First-principles data

RPBE run on Cl diffusion along the coincidence interface of W(001) with TiN(001), matched at 8:9 surface cells, rotated by 45°, TiN strained by -0.2% and -0.2% (remark: the same calculation in r2SCAN missed its lab check; an idealized interface) finished: ΔE_seg (reference: most stable solute site in bulk W, negative = segregation favored) = -3.74 eV
RPBE run on O diffusion along the Σ13 (510)[001] symmetric tilt grain boundary in bcc W (remark: the same calculation in r2SCAN missed its lab check) finished: ΔE_seg (reference: most stable solute site in bulk W, negative = segregation favored) = -3.15 eV